3-layer WS2 slab with the stacking sequence AbA BcB CaC, sites lettered from the bottom, anions in capitals, doped by two symmetric gates, carriers at 300 K, atoms held fixed / rev-vdW-DF2 with spin-orbit coupling (remark: not checked against measurements; rough if the carriers fill a light pocket) / electron chemical potential referenced to the valence band maximum (VBM) at a hole density p2D = 3×10¹³ cm⁻² -91 meV / electron chemical potential referenced to the valence band maximum (VBM) at a hole density p2D = 1×10¹³ cm⁻² -20 meV / electron chemical potential referenced to the valence band maximum (VBM) at a hole density p2D = 0.3×10¹³ cm⁻² 23 meV / EF relative to the CBM (ns = 0.3×10¹³ cm⁻²) -51 meV / EF relative to the CBM (ns = 1×10¹³ cm⁻²) -15 meV / EF relative to the CBM (ns = 3×10¹³ cm⁻²) 28 meV
2L α-In2Se3 (AbBcA/BaCcB, tetrahedral sides outward), sites lettered from the bottom, anions in capitals, doped by two symmetric gates, carriers at 300 K, atoms held fixed / rev-vdW-DF2 with spin-orbit coupling (remark: not checked against measurements; rough if the carriers fill a light pocket) / electron chemical potential referenced to the valence band maximum (VBM) at a hole density p2D = 3×10¹³ cm⁻² 34 meV / electron chemical potential referenced to the valence band maximum (VBM) at a hole density p2D = 1×10¹³ cm⁻² 61 meV / electron chemical potential referenced to the valence band maximum (VBM) at a hole density p2D = 0.3×10¹³ cm⁻² 90 meV / EF relative to the CBM (ns = 0.3×10¹³ cm⁻²) 70 meV / EF relative to the CBM (ns = 1×10¹³ cm⁻²) 149 meV / EF relative to the CBM (ns = 3×10¹³ cm⁻²) 377 meV
a bilayer of WSSe (S-W-Se from the bottom) on WSSe (Se-W-S from the bottom) in AbA BcB stacking, sites lettered from the bottom, anions in capitals, doped by two symmetric gates, carriers at 300 K, atoms held fixed / rev-vdW-DF2 with spin-orbit coupling (remark: not checked against measurements; rough if the carriers fill a light pocket) / electron chemical potential referenced to the valence band maximum (VBM) at a hole density p2D = 3×10¹³ cm⁻² -90 meV / electron chemical potential referenced to the valence band maximum (VBM) at a hole density p2D = 1×10¹³ cm⁻² -20 meV / electron chemical potential referenced to the valence band maximum (VBM) at a hole density p2D = 0.3×10¹³ cm⁻² 23 meV / EF relative to the CBM (ns = 0.3×10¹³ cm⁻²) -49 meV / EF relative to the CBM (ns = 1×10¹³ cm⁻²) -13 meV / EF relative to the CBM (ns = 3×10¹³ cm⁻²) 30 meV
bilayer GaSe (parallel, AbbA BccB stacking), sites lettered from the bottom, anions in capitals, doped by two symmetric gates, carriers at 300 K, atoms held fixed / LDA (remark: not checked against measurements; rough if the carriers fill a light pocket) / electron chemical potential referenced to the valence band maximum (VBM) at a hole density p2D = 3×10¹³ cm⁻² 21 meV / electron chemical potential referenced to the valence band maximum (VBM) at a hole density p2D = 1×10¹³ cm⁻² 55 meV / electron chemical potential referenced to the valence band maximum (VBM) at a hole density p2D = 0.3×10¹³ cm⁻² 88 meV / EF relative to the CBM (ns = 0.3×10¹³ cm⁻²) 0 meV / EF relative to the CBM (ns = 1×10¹³ cm⁻²) 51 meV / EF relative to the CBM (ns = 3×10¹³ cm⁻²) 113 meV
a parallel bilayer of MoSe2 on WSe2 in AbA BcB stacking, sites lettered from the bottom, anions in capitals, strained to a common lattice, doped by two symmetric gates, carriers at 300 K, atoms held fixed / r2SCAN+rVV10 (remark: not checked against measurements; rough if the carriers fill a light pocket) / electron chemical potential referenced to the valence band maximum (VBM) at a hole density p2D = 3×10¹³ cm⁻² -53 meV / electron chemical potential referenced to the valence band maximum (VBM) at a hole density p2D = 1×10¹³ cm⁻² -1 meV / electron chemical potential referenced to the valence band maximum (VBM) at a hole density p2D = 0.3×10¹³ cm⁻² 37 meV / EF relative to the CBM (ns = 0.3×10¹³ cm⁻²) -35 meV / EF relative to the CBM (ns = 1×10¹³ cm⁻²) -2 meV / EF relative to the CBM (ns = 3×10¹³ cm⁻²) 19 meV
a parallel bilayer of MoSi2N4 in AbBcBbA BcCaCcB stacking, sites lettered from the bottom, anions in capitals, doped by two symmetric gates, carriers at 300 K, atoms held fixed / rev-vdW-DF2 with spin-orbit coupling (remark: not checked against measurements; rough if the carriers fill a light pocket) / electron chemical potential referenced to the valence band maximum (VBM) at a hole density p2D = 3×10¹³ cm⁻² -52 meV / electron chemical potential referenced to the valence band maximum (VBM) at a hole density p2D = 1×10¹³ cm⁻² -3 meV / electron chemical potential referenced to the valence band maximum (VBM) at a hole density p2D = 0.3×10¹³ cm⁻² 36 meV / EF relative to the CBM (ns = 0.3×10¹³ cm⁻²) -25 meV / EF relative to the CBM (ns = 1×10¹³ cm⁻²) 7 meV / EF relative to the CBM (ns = 3×10¹³ cm⁻²) 44 meV
a 3-layer stack of WSe2 in AbA BcB CaC stacking, sites lettered from the bottom, anions in capitals, doped by two symmetric gates, carriers at 300 K, atoms held fixed / rev-vdW-DF2 (remark: not checked against measurements; rough if the carriers fill a light pocket) / electron chemical potential referenced to the valence band maximum (VBM) at a hole density p2D = 3×10¹³ cm⁻² -62 meV / electron chemical potential referenced to the valence band maximum (VBM) at a hole density p2D = 1×10¹³ cm⁻² -9 meV / electron chemical potential referenced to the valence band maximum (VBM) at a hole density p2D = 0.3×10¹³ cm⁻² 31 meV / EF relative to the CBM (ns = 0.3×10¹³ cm⁻²) -67 meV / EF relative to the CBM (ns = 1×10¹³ cm⁻²) -33 meV / EF relative to the CBM (ns = 3×10¹³ cm⁻²) 2 meV
4L-MoSe2 in the AbA-BcB-AbA-BcB configuration, sites lettered from the bottom, anions in capitals, doped by two symmetric gates, carriers at 300 K, atoms held fixed / rev-vdW-DF2 with spin-orbit coupling (remark: not checked against measurements; rough if the carriers fill a light pocket) / electron chemical potential referenced to the valence band maximum (VBM) at a hole density p2D = 3×10¹³ cm⁻² -55 meV / electron chemical potential referenced to the valence band maximum (VBM) at a hole density p2D = 1×10¹³ cm⁻² -9 meV / electron chemical potential referenced to the valence band maximum (VBM) at a hole density p2D = 0.3×10¹³ cm⁻² 30 meV / EF relative to the CBM (ns = 0.3×10¹³ cm⁻²) -62 meV / EF relative to the CBM (ns = 1×10¹³ cm⁻²) -28 meV / EF relative to the CBM (ns = 3×10¹³ cm⁻²) 7 meV
3-layer stack of InSe in AbbA BccB AbbA stacking, sites lettered from the bottom, anions in capitals, doped by two symmetric gates, carriers at 300 K, atoms held fixed / LDA (remark: not checked against measurements; rough if the carriers fill a light pocket) / electron chemical potential referenced to the valence band maximum (VBM) at a hole density p2D = 3×10¹³ cm⁻² 16 meV / electron chemical potential referenced to the valence band maximum (VBM) at a hole density p2D = 1×10¹³ cm⁻² 51 meV / electron chemical potential referenced to the valence band maximum (VBM) at a hole density p2D = 0.3×10¹³ cm⁻² 83 meV / EF relative to the CBM (ns = 0.3×10¹³ cm⁻²) 74 meV / EF relative to the CBM (ns = 1×10¹³ cm⁻²) 157 meV / EF relative to the CBM (ns = 3×10¹³ cm⁻²) 434 meV
a 4-layer stack of H-MoTe2 in AbA BcB AbA BcB stacking, sites lettered from the bottom, anions in capitals, doped by two symmetric gates, carriers at 300 K, atoms held fixed / LDA (remark: not checked against measurements; rough if the carriers fill a light pocket) / electron chemical potential referenced to the valence band maximum (VBM) at a hole density p2D = 3×10¹³ cm⁻² 20 meV / electron chemical potential referenced to the valence band maximum (VBM) at a hole density p2D = 1×10¹³ cm⁻² 44 meV / electron chemical potential referenced to the valence band maximum (VBM) at a hole density p2D = 0.3×10¹³ cm⁻² 74 meV / EF relative to the CBM (ns = 0.3×10¹³ cm⁻²) -69 meV / EF relative to the CBM (ns = 1×10¹³ cm⁻²) -35 meV / EF relative to the CBM (ns = 3×10¹³ cm⁻²) -1 meV
AbC AcB-stacked antiparallel bilayer ZrSe2, sites lettered from the bottom, anions in capitals, doped by two symmetric gates, carriers at 300 K, atoms held fixed / rev-vdW-DF2 with spin-orbit coupling (remark: not checked against measurements; rough if the carriers fill a light pocket) / electron chemical potential referenced to the valence band maximum (VBM) at a hole density p2D = 3×10¹³ cm⁻² -219 meV / electron chemical potential referenced to the valence band maximum (VBM) at a hole density p2D = 1×10¹³ cm⁻² -114 meV / electron chemical potential referenced to the valence band maximum (VBM) at a hole density p2D = 0.3×10¹³ cm⁻² -42 meV / EF relative to the CBM (ns = 0.3×10¹³ cm⁻²) -53 meV / EF relative to the CBM (ns = 1×10¹³ cm⁻²) -22 meV / EF relative to the CBM (ns = 3×10¹³ cm⁻²) 11 meV
AbC AcB-stacked antiparallel bilayer HfSe2, sites lettered from the bottom, anions in capitals, doped by two symmetric gates, carriers at 300 K, atoms held fixed / r2SCAN+rVV10 (remark: not checked against measurements; rough if the carriers fill a light pocket) / electron chemical potential referenced to the valence band maximum (VBM) at a hole density p2D = 3×10¹³ cm⁻² -108 meV / electron chemical potential referenced to the valence band maximum (VBM) at a hole density p2D = 1×10¹³ cm⁻² -36 meV / electron chemical potential referenced to the valence band maximum (VBM) at a hole density p2D = 0.3×10¹³ cm⁻² 14 meV / EF relative to the CBM (ns = 0.3×10¹³ cm⁻²) -58 meV / EF relative to the CBM (ns = 1×10¹³ cm⁻²) -28 meV / EF relative to the CBM (ns = 3×10¹³ cm⁻²) 7 meV